Computed values

r²SCAN+rVV10 run on bare (0001) β-Si₃N₄, surface Si atom (bonded to 3 N, and to O of the adsorbate; 1.7 Å below the adsorbate-free surface's top heavy atom; one of 2 alike) beside reacted O3 (split into O (on Si) and O2 (on N and Si)), coverage 0.67 per nm² (remark: the surface is metastable, as it has a lower form; other products may be lower) finished: shortest bond length Si-N = 1.72 Å, longest bond length Si-N = 1.75 Å, bond length Si-O (to the adsorbate) = 1.64 Å